First-principles data

Crystal & Space group & Case & Functional & Result \\
\hline
FeGa2Al6 & P-62m & - & PET-OMat-S (machine-learned potential) & energy of formation -0.1 eV per atom \\
rhombohedral HfZr$_{2}$C$_{2}$ & R$\bar{3}$m, No. 166 & on the lattice of HfTi2C2 & PBEsol & density of states within about 0.2 eV of the Fermi level 0.384 states/eV per atom; Drude plasma energy (mean over directions) 3.396 eV; Drude plasma energy (in the basal plane) 3.543 eV; Drude plasma energy (along c) 3.081 eV; resistivity times mean free path, ρλ (mean over directions) 18.52 10⁻¹⁶ Ω m²; resistivity times mean free path, ρλ (in the basal plane) 16.99 10⁻¹⁶ Ω m² \\
orthorhombic InAl$_{2}$PAs$_{2}$ & Immm, No. 71 & - & vdW-DF3-opt2 & energy of formation -0.2 eV per atom \\
CuAgB2S4 & I-4 & -1.2% biaxial strain in the (100) plane & HSE06 & volume 15 Å³ per atom \\
Ba2SeH2 & P-3m1 & - & MACE-MPA-0 (machine-learned potential) & volume 28 Å³ per atom \\
monoclinic CdSnSiO$_{5}$ & C2/c, No. 15 & -0.8% uniaxial strain along [001] & MACE-MPA-0+D3(BJ) (machine-learned potential) & energy relative to the unstrained cell 0.436 meV/atom; uniaxial stress, positive in tension -1.421 GPa \\
rhombohedral SnGe$_{3}$SSe$_{3}$ & R3m, No. 160 & - & CAM-B3LYP & calculated smallest direct gap 2.248 eV \\
TaSbO5 & P4/nmm & - & MACE-MPA-0 (machine-learned potential) & energy of formation -2.1 eV per atom \\